Calculated properties

At the AM05 level, the Bi_Ge defect in YAlGeO5 (Pbam, no. 55) (1 out of 4) shows a calculated widest gap near the Fermi level of 1.778 eV and a calculated gap between filled and empty levels of 0.000 eV.

At the optPBE-vdW level, a sheet of Cr2PdTe6 (remark: doubtful: the moment doesn't fit the electron count, so bands are partly filled on this k-mesh) shows a largest spin moment on one atom of 2.775 μB.

At the HSE level, the neutral Pt_Se defect (site 1 of 4) in Pt4SSe4Te3 (Pm, no. 6) (supercell of 24 atoms) shows a density of states within about 0.4 eV of the Fermi level of 0.190 states/eV per atom.

According to HSE, the neutral V_Al defect in Ag4Zn2Al (Cmmm, no. 65) (supercell of 28 atoms) has a density of states within about 0.4 eV of the Fermi level of 0.257 states/eV per atom.